Calculations on a C atom (bonded to H, 2 C and Hf; one of 2 alike) of intact adsorbed HfCp(NMe2)3 on surface-hydroxylated m-ZrO₂(-111) (4.5 OH_br/nm²) (θ = 0.75 nm⁻²) with r2SCAN on r2SCAN+rVV10 geometries (remark: partly dissociated, with a bond stretched by over 18%; at best metastable, as a reacted form is lower; a bond of the surface opens) yield a C Bader charge (ground state) of -0.17 e, a final-state partial charge on C from Bader analysis, including the charge of the core hole of -1.29 e and a screening electrons gained by the adsorbate with the core hole (Bader count, which overstates charge transfer) of 0.15. Calculations on an O vacancy holding one H (charge 0; as H on metal; the missing O was bonded to 1 In, 1 Ga and 1 Zn; nearest metals In at 2.0 Å, Zn at 2.2 Å, Ga at 2.4 Å, Zn at 3.1 Å and Zn at 3.2 Å) in amorphous In-Ga-Zn-O (In:Ga:Zn = 1:1:2) with r²SCAN (remark: not checked against measurements; a learned potential made the glass; it may ionize in a larger cell; this form is never the stable one in HSE06) yield a standard deviation σ of the entire In, Ga and H hyperfine pattern in ESR of 218.0 mT, a standard deviation σ of the entire In, Ga and H hyperfine pattern in ESR after removing the nucleus with the largest contribution of 139.7 mT and a spin PR (fraction of the ~160-atom supercell) of 0.033. Calculations on Li substituting for Al in wurtzite AlN (total magnetization (μB): 2 for q = 0, 1 for q = -1) with DD-r2SCAN yield a (0/-) CTL above the VBM of 1.63 eV and a (0/-) CTL below the CBM of 5.02 eV. Calculations on the reaction Zr* + 4 F* + 4 HBr(g) → Zr vacancy + ZrBr4(g) + 4 HF(g) at a top Zr atom (originally bonded to 6 F) on amorphous ZrF4 (1.39 nm² cell) with rev-vdW-DF2//r2SCAN+rVV10 (remark: r2SCAN+rVV10 missed its lab check on which materials etch; one site of one small amorphous model) yield a ΔE_rxn per atom removed (overall reaction) of 3.24 eV.